Calculated properties

## oxygen adlayer on a Pt(111) slab strained by +2.4%
r2SCAN (VASP, free layers: 2, k points: 12, layers: 4) results
Ead of O at 1/4 ML coverage: -1.44 eV

## oxygen adlayer on a Sc(0001) slab strained by +0.7%
HSE06 (our DFT code, free layers: 3, k points: 12, layers: 7) results
Ead of O at 1/4 ML coverage: -6.89 eV
work function change at 1/4 ML: -0.28 eV

## O–Si(IV)–O pathway for silicon migration at the interface between (110) silicon and SiO2 at a strain of +3.2% (model A, around site 8, 129° and 153° Si–O–Si angles)
HSE06 (VASP, on a learned potential's structure, mesh: 2) results
diffusion barrier: 0.59 eV

## Σ19(331) Rh grain boundary with S at interstitial site 1 and N at the loose substitutional site
HSE06 (our DFT code, on a learned potential's structure, coarse mesh) results
average segregation energy per defect: -0.85 eV

## adsorbed oxygen on the (111) face of rhodium held at a strain of -2% and exposed to 5 L of O2 at T = 390 K
BEEF-vdW (VASP) results
E_ads of the last O atoms: -1.62 eV
mean ΔE_ads per adsorbed O atom: -1.70 eV

## atomic oxygen on the Sc–Sc–Zr(0001) surface
BEEF-vdW (Quantum ESPRESSO, free layers: 2, k points: 12, layers: 4) results
Ead of O at 1/4 ML coverage: -6.23 eV

## oxygen adlayer on a Cu(111) slab strained by -2%
the mean of r2SCAN and BEEF-vdW results
Ead of O at 1/4 ML coverage: -1.42 eV
incremental adsorption energy of O from 1/4 to 1/2 ML coverage: -0.05 eV
adsorption energy of oxygen on increasing the coverage from 1/2 to 1 ML: 1.37 eV
work function change at 1/4 ML: 1.04 eV
ν⊥(O) at 1/4 ML: 482 cm⁻¹
swap energy of the two topmost layers of the oxygen-covered surface: 0.00 eV/atom

## P-decorated (10-11) grain boundary of Ru (interstitial site no. 1)
LDA (VASP, on a learned potential's structure, mesh ang: 32) results
average segregation energy per defect: -0.1 eV
boundary energy γ: 0.53 J m-2

## chemisorbed oxygen on Co/Fe(110) capped with one monolayer of Fe (+3% strain)
r2SCAN (our DFT code, four layers) results
Ead of O at 1/4 ML coverage: -3.71 eV

## P-doped a-Ti0.50Ge0.50/Ge contact (sample 1, dopant on Ge site 2 in plane 2, with 4 Ge neighbors)
r2SCAN results
dopant-induced volume change: -3.39 Å3
residual energy after dopant removal: 0.00041 eV
size of the volume change retained after the dopant is taken out: 0.26 Å3

## (HO)3Si-OH + COF2 (exchange)
MP2 (Psi4) results
energy barrier: 1.194 eV

## F diffusion path Ge–O–Si³⁺ across bridge 14 (∠Si–O–Si = 139°) in Si(110)/SiO2 interface model D with Ge substituting for Si³⁺ and a net charge of -1
HSE06 results
remark: the structure didn't stay intact
diffusion barrier: 1.51 eV

## Sn for Si in plane 4 (site 1, with 4 Si as neighbours) at a contact of amorphous Mo0.33Si0.67 on Si, sample 3
HSE06 (VASP, unrelaxed, k points: 2, spin orbit: False) results
E_seg relative to the bulk: 0.28 eV
ΔΦBn: -0.014 eV

## P substituting for Ge in the amorphous Ti0.50(Si,Ge)0.50 contact film on Si0.5Ge0.5 (site 6 with 5 Ti, 1 Ge and 1 Si neighbors, wide sample 4)
r2SCAN results
dopant-induced volume change: 0.108 Å3
residual energy after dopant removal: 0.00075 eV
size of the volume change retained after the dopant is taken out: 0.00061 Å3

## O adsorbed on monolayer Co on Ir/Rh(111) under -4% strain
the mean of r2SCAN and BEEF-vdW results
remark: a layer is far from its own lattice
Ead of O at 1/4 ML coverage: -2.91 eV
incremental adsorption energy of O from 1/4 to 1/2 ML coverage: -2.18 eV
adsorption energy of oxygen on increasing the coverage from 1/2 to 1 ML: -1.71 eV
swap energy of the two topmost layers of the oxygen-covered surface: 0.79 eV/atom

## oxygen on a monolayer of Pt on Cu on Pt(111) at -1% strain
RPA (VASP, free layers: 2, layers: 4) results
Ead of O at 1/4 ML coverage: -0.74 eV
incremental adsorption energy of O from 1/4 to 1/2 ML coverage: -0.09 eV